{"compound": "SiH₃F adsorbate on the Si/Ti-terminated Ti₅Si₃(0001) facet", "method": "rev-vdW-DF2", "remark": "the program warned about an electronic state", "nearest-neighbour Si_ads–Ti_surf distance [angstrom]": 2.58, "nearest-neighbour H_ads–Ti_surf distance [angstrom]": 1.86, "adsorbate F–Si bond length [angstrom]": 1.62, "adsorbate Si–H bond length [angstrom]": 1.64}
{"compound": "Mg in place of one W atom 5.1 Å below the Si-terminated tetragonal WSi2(112) surface", "method": "RPBE on rescaled rev-vdW-DF2 geometries", "remark": "the same calculation in rev-vdW-DF2 missed its lab check on pure metals", "formation energy of substitutional Mg on the W site (referenced to the elemental solids) [eV]": 2.25}
{"compound": "free-standing (010) slab of polar orthorhombic (Pca21) HfO₂ with 6 cation layers", "system": "polar axis c, with 1 H2O taken up on each face per 26 Å² cell", "method": "one-shot HSE06 on r2SCAN+rVV10 orbitals and geometries", "remark": "this method missed its lab check; sensitive to the arrangement of H; the k-mesh can miss a band edge", "IE from the bulk valence band edge (two-face mean) [eV]": 7.72}
{"compound": "the reaction CC(O)CHC(CF3)O* → CHC(CF3)O* + CCO* on Ru(0001)", "method": "harmonic transition-state theory on r2SCAN+rVV10//rev-vdW-DF2", "remark": "the same calculation in rev-vdW-DF2 missed its lab check on barriers", "log10 of the forward rate constant in s⁻¹ at 200 °C": 7.4, "log10 of the forward rate constant in s⁻¹ at 300 °C": 8.7, "log10 of the forward rate constant in s⁻¹ at 400 °C": 9.5, "log10 of the reverse reaction rate per site in s⁻¹ at unit coverages and 300 °C": 3.4}
{"compound": "gaseous MnCp(NH2)", "system": "name: amido(cyclopentadienyl)manganese", "method": "r2SCAN-D4//ωB97X-D3(BJ)", "remark": "not checked against measurements", "VIE [eV]": 6.89, "adiabatic IP [eV]": 6.75, "vertical EA [eV]": 0.06, "EA_ad [eV]": 0.19, "first VDE of the corresponding monoanion [eV]": 0.40}
{"compound": "gas-phase ligand exchange between AlF₃ and AlCl₃ to form AlClF₂ and AlCl₂F", "method": "ωB97X-D3(BJ)", "ΔrS(298 K, 1 bar) [J/(mol K)]": 18.8, "vibrational zero-point term in ΔrH [kJ/mol]": 0.0}
{"compound": "otherwise H-covered Si(001)-2×1, with its top three layers of Ge", "system": "reaction Cl* + H* → HCl(g) (recombinative desorption) at neighbouring atoms of two dimers in one row (Ge-Cl and Ge-H), 2.36 nm² cell", "method": "r2SCAN+rVV10", "remark": "not checked against measurements", "ΔE to the non-interacting products (reaction energy) [eV]": 2.38, "reaction energy with products still adsorbed [eV]": 2.42, "desorption energy E_des (gaseous product) [eV]": -0.04}
{"compound": "2-atom W cluster on θ-TaN(0001) with a full layer of NH in the sites of the next N", "system": "lowest form found, unreacted with the surface", "method": "r2SCAN+rVV10", "remark": "this method missed its lab check; rests on an intact structure that is metastable against reacting with the surface; the program warned about an electronic state; the slab's magnetism may be an artefact; an idealized termination", "average adatom–adatom binding energy per atom of the cluster, isolated-adatom reference (positive = attractive) [eV]": 0.20, "single-atom removal energy, referenced to an isolated adatom on the surface [eV]": 0.40, "formation energy per atom relative to the bulk metal [eV]": 3.79, "average binding energy per atom of the supported cluster, free-atom reference (positive = bound) [eV]": 4.56}
{"compound": "amorphous LaAlO3", "system": "reaction La-O + NH3 → La-NH2 + H-O of one molecule with one La-O bond, at one 2.28 Å bond picked for a low transition state, with the attacked La bonded to 6 O, and the leaving O to 3 La at angles of 103° and 114° to the bond", "method": "transition-state theory on r2SCAN+rVV10", "remark": "not checked against measurements; a learned potential made the glass; other bonds change too; the attacked bond doesn't fully break; no tunnelling or back reaction", "log10(A/s⁻¹) at 25 °C (ZPE term included in A)": 15.2, "log10(A/s⁻¹) at 400 °C (ZPE term included in A)": 14.0, "log10(A/s⁻¹) at 900 °C (ZPE term included in A)": 13.6}
{"compound": "gaseous benzotriazole", "system": "C atom (bonded to H and 2 C; C-C 1.38 to 1.41 Å; the lower in binding energy of 2 such), isolated molecule", "method": "r2SCAN+rVV10", "C–H bond length [angstrom]": 1.08}
{"compound": "Σ51 (772)[1-10] symmetric tilt grain boundary in bcc W", "method": "r2SCAN + Landauer transport", "remark": "this method missed its lab check; may not be converged", "resistance-area product [fΩ m²]": 1.69, "R̄ [%]": 58.0, "Landauer conductance per unit area [×10¹⁵ S/m²]": 0.3431}
{"compound": "reaction of adsorbed AlH(CH₃)₂Br with adsorbed TiBr₃ to give adsorbed Ti(CH₃)Br₃ and adsorbed AlH(CH₃)Br on Al-terminated γ-TiAl(110)", "method": "harmonic transition-state theory on rev-vdW-DF2", "remark": "this method missed its lab check on barriers; the path may rise further; the barrier may be far too high, as the path may not begin at the reactant's lowest pose; only an estimate, as no saddle converged", "log10 of the reverse reaction rate per site in s⁻¹ at unit coverages and 300 °C": 6.1}